{"formula": "gas-phase reaction Y(OtBu)3 → Y(OH)(OtBu)2 + Me2C=CH2", "xc": "ωB97M(2)//PBE0-D3(BJ)", "remark": "not checked against measurements", "reaction enthalpy at 298 K [kJ/mol]": 69.1}
{"formula": "HfO₂ (polar orthorhombic Pca2₁) doped with Ba on 3.12% of the cation sublattice and charge-balanced by vacancies on 1.56% of O sites", "case": "(001) film, +1% biaxial strain, Hf₃₁BaO₆₃ SQS cell, single domain, axis 1 = long axis, axis 3 ∥ P (fluorite reference)", "xc": "DFT (LDA)", "remark": "not checked against measurements", "piezoelectric constant e33 [C/m²]": -1.74, "piezoelectric constant e31 [C/m²]": -1.69, "piezoelectric constant e32 [C/m²]": -1.61, "piezoelectric constant e15 [C/m²]": -0.29, "piezoelectric constant e24 [C/m²]": 0.55}
{"formula": "first transition state in the aqueous cleavage of the Si-N bond of Si(NH2)F2-NHSiH3 (a cluster model of silicon nitride) by F⁻", "case": "3 further explicit waters, etchant at 1 mol/L, associative path; at this point: Si-O forms", "xc": "B3LYP-D4/C-PCM", "Si-N distance (bond to the leaving group) [Å]": 1.694, "magnitude of the imaginary frequency [cm-1]": 41, "Si-O distance (forming bond) [Å]": 2.533, "angle between the forming bond and the bond to the leaving group [degrees]": 81}
{"formula": "the gas-phase reaction POCl3 + HF → POFCl2 + HCl", "xc": "CCSD(T)//PBE0-D3(BJ)", "reaction enthalpy at 298 K [kJ/mol]": -51.2}
{"formula": "cyclo[C(CH₂CH₃)CH₂CH₂CH₂CH₂](a) → cyclo[C(CH₂CH₃)CH₂CH₂CH₂CH](a) + H(a) step on a CoSi₂(111) slab with Si termination", "xc": "rev-vdW-DF2", "remark": "not checked against measurements", "reaction energy (each species adsorbed separately) [eV]": 0.32}
{"formula": "zinc-blende gallium(III) phosphide", "case": "substitutional N impurity at the P site", "xc": "DFT (r2SCAN)", "distance from the N atom to its nearest neighbour, Ga (charge 0) [Å]": 2.08, "displacement of the N atom from the lattice site (charge 0) [Å]": 0.00}
{"formula": "NH₂ on Mo(110) precovered with 0.5 ML O in threefold hollow sites, (2×1) cell", "case": "coverage 0.89 × 10¹⁴ cm⁻², molecular state", "xc": "r2SCAN+rVV10", "remark": "not checked against measurements", "adsorption energy (negative if bound) [eV]": -3.53}
{"formula": "pristine p(2×2)-reconstructed Si(100) with buckled dimers", "case": "C atom (bonded to H and C, and to Si of the surface; one of 2 alike) of intact adsorbed C2H2, adsorbed at an areal density of 0.85/nm²", "xc": "PBEsol ΔSCF on r2SCAN+rVV10 geometries", "remark": "not checked against measurements; less sure, as electrons probably drifted into a level that the hole pulls down", "core-level C 1s binding-energy shift (relative to C bonded to H and C in gaseous C2H2) [eV]": -2.62}
{"formula": "reaction Al(N(CH₃)₂)* → Al* + N(CH₃)₂* on Al/Ni-terminated NiAl(110)", "xc": "rev-vdW-DF2", "remark": "this method missed its lab check; the saddle has no imaginary mode on a rigid slab", "activation barrier from the adsorbed reactant [eV]": 1.24}
{"formula": "aqueous equilibrium [SiF(OH)4]⁻ ⇌ [SiO2F(OH)]²⁻ + H2O + H⁺", "xc": "PBE0-D3(BJ)/SMD//B3LYP-D4 with no outer waters and a literature proton hydration energy", "remark": "the same calculation in ωB97M-V/SMD missed its lab check; the method's mean absolute error on like measurements is 4.1 log units", "pKa at 25 °C": 23.7}
{"formula": "cerium-doped Hf₀.₂₅Zr₀.₇₅O₂, orthorhombic, space group Pbcn (No. 60), 3.12% cation-site doping", "case": "0 GPa, Zr₂₄Hf₇CeO₆₄ quasirandom supercell, single configuration", "xc": "r2SCAN+rVV10", "remark": "not checked against measurements", "energy relative to the polar Pca21 phase [meV per formula unit]": 97.8}
{"formula": "amorphous Ga2O3", "case": "Ga atom (bonded to 5 O; 3.21 Å from the defect) at an O vacancy (charge +2; the missing O was bonded to 3 Ga; nearest metals Ga at 1.8 Å, Ga at 2.2 Å, Ga at 2.4 Å, Ga at 2.4 Å and Ga at 3.2 Å)", "xc": "DFT (r2SCAN)", "remark": "such values missed their lab check; a learned potential made the glass; includes a lasting rearrangement of the glass", "quadrupole coupling C_Q of ⁷¹Ga [MHz]": 17.2, "field-gradient asymmetry η": 0.44}
{"formula": "bare Cu(111) slab", "case": "reaction HfCp(NMe2)3 → C11H22HfN3* + H* (by C-H scission; HfCp(NMe2)3 = (cyclopentadienyl)tris(dimethylamido)hafnium) at a full inhibitor layer of aniline (bound by aniline → C6H6N* + ½ H2; 5.4 per nm²), less one molecule per cell,, 10 Pa gas pressure, 1.48 nm² cell", "xc": "transition-state theory on rev-vdW-DF2//r2SCAN+rVV10", "remark": "not checked against measurements; a product has no bond to the surface, and might desorb; an unconfirmed saddle; with estimated vibrations", "log10 of the net rate per site in s⁻¹, ignoring competing reactions (150 °C)": -25.0, "log10 of the net rate per site in s⁻¹, ignoring competing reactions (250 °C)": -20.7, "log10 of the net rate per site in s⁻¹, ignoring competing reactions (350 °C)": -17.8}
{"formula": "(111)-oriented Al₃Sc with Al(N(CH₃)₂)2Br adsorbed on its Al/Sc-terminated surface", "xc": "optB88-vdW//rev-vdW-DF2", "remark": "the same calculation in rev-vdW-DF2 missed its lab check on binding energies", "harmonic free energy of adsorption at 10 Pa (200 °C) [eV]": -0.68, "harmonic free energy of adsorption at 10 Pa (300 °C) [eV]": -0.37, "harmonic free energy of adsorption at 10 Pa (400 °C) [eV]": -0.05}
{"formula": "amorphous Si₃N₄ with 4.3 NH₂ and 4.3 NH per 100 Å² of surface", "case": "reaction Mo(MeCp)(CO)2(NO) → Mo(MeCp)(CO)(NO)* + CO (Mo(MeCp)(CO)2(NO) = dicarbonyl(methylcyclopentadienyl)(nitrosyl)molybdenum) at a full inhibitor layer of acetylacetone (enol) (bound by Hacac + NH2* → C5H7O2* + NH3; 3.4 per nm²), 10 Pa gas pressure, 1.16 nm² cell", "xc": "transition-state theory on optB88-vdW//r2SCAN+rVV10", "remark": "not checked against measurements; from a constrained structure, not a true saddle; its edge-sharing tetrahedra may be unusually reactive; one patch of a glass that a learned potential made; the slab has a lower form; with estimated vibrations", "log10 of the rate constant of the reaction from the adsorbed state in s⁻¹ (250 °C)": -33.1}
{"formula": "wurtzite GaN:Sc with 16.7% cation substitution and Sc columns running along the c axis", "case": "variable-cell relaxation to zero stress, Ga₄₀Sc₈N₄₈ supercell", "xc": "DFT (LDA)", "remark": "not checked against measurements", "static permittivity perpendicular to c (at fixed strain)": 10.38, "static permittivity along c (at fixed strain)": 11.85}
{"formula": "interstitial C near the interface of SiO2 on 4H-SiC(11-20)", "case": "0.8 Å into the amorphous SiO2 from interface 1, bonded to 1 C + 1 O at charge +2, bonded to 1 C + 1 O + 1 Si at charge 0, Fermi level at the VBM of 4H-SiC, against graphite", "xc": "hybrid DFT (HSE06)", "remark": "one site in one model; not checked against measurements", "formation energy (charge +2) [eV]": -1.41, "formation energy (charge +1) [eV]": 0.57, "formation energy (charge 0) [eV]": 1.20}
{"formula": "a 6-atom Au cluster on W(110)", "case": "lowest form found, unreacted with the surface", "xc": "RPBE", "remark": "the same calculation in r2SCAN+rVV10 missed its lab check; a larger cell may hold a lower, longer shape", "binding energy per atom against isolated adatoms (positive if bound) [eV]": -0.07, "energy to detach one atom as an isolated adatom [eV]": -0.11, "energy per atom relative to the bulk metal [eV]": -0.65, "binding energy per atom against free atoms (positive if bound) [eV]": 3.11, "energy to split into adsorbed clusters of 4 and 2 atoms [eV]": -0.27, "energy to split into adsorbed clusters of 3 and 3 atoms [eV]": -0.07}
{"formula": "SiBr₄ on a (2×2)-O overlayer at hcp hollows on Ru(0001), θ_O = 1/4 ML", "case": "coverage 0.99 × 10¹⁴ cm⁻², molecular state", "xc": "r2SCAN+rVV10", "remark": "at best metastable, as a reacted form is lower in r2SCAN+rVV10", "deformation energy of the surface [eV]": 0.42, "deformation energy of the adsorbate [eV]": 1.92, "interaction energy of the deformed adsorbate and surface [eV]": -4.23, "nonlocal dispersion term of the adsorption energy [eV]": -0.81, "zero-point energy change on adsorption [eV]": 0.00, "highest harmonic wavenumber of the adsorbate [cm-1]": 781}
{"formula": "amorphous InGaZnO4 of low density (4.75 g/cm³)", "case": "O atom (bonded to 1 In, 1 Ga and 1 Zn at 1.81 to 2.15 Å), defect-free, quenched sample 7", "xc": "LAK on r2SCAN geometries", "remark": "such values missed their lab check; a learned potential made the glass", "quadrupole coupling C_Q of ¹⁷O [MHz]": 4.62}
{"formula": "V_O with added Cl near the a-SiO₂/a-InGaZnO₄ interface", "case": "at a depth of 2.2 Å in amorphous InGaZnO₄ from interface 1", "xc": "DFT (r2SCAN)", "remark": "one site in one model; shallow levels aren't counted", "stable charge across the gap of amorphous InGaZnO4 [e]": 1}
{"formula": "aqueous half-reaction [Fe(NH3)2(H2O)4]³⁺ + e⁻ ⇌ [Fe(NH3)2(H2O)4]²⁺", "xc": "ωB97M-V/SMD//B3LYP-D4 with 12 explicit outer waters", "remark": "the method's mean absolute error on like measurements is 0.19 V", "standard reduction potential vs SHE [V]": 0.93}
{"formula": "gas-phase dissociative ionization e⁻ + InCl(OMe) → In(OMe) + Cl⁺ + 2 e⁻", "xc": "r2SCAN-D4//ωB97X-D3(BJ)", "remark": "not checked against measurements", "thermochemical threshold energy at 0 K [eV]": 15.26}
{"formula": "amorphous 4:1:1 indium-gallium-zinc oxide", "case": "In atom (bonded to 5 O; 3.74 Å from the defect) at interstitial H (charge -1; as H on metal; nearest metals Zn at 1.6 Å, In at 1.8 Å, In at 3.0 Å, Ga at 3.2 Å and In at 3.2 Å)", "xc": "LAK on r2SCAN geometries", "remark": "such values missed their lab check, which had only other elements; a learned potential made the glass; usually not the lowest form at this charge", "quadrupole coupling C_Q of ¹¹⁵In [MHz]": 316}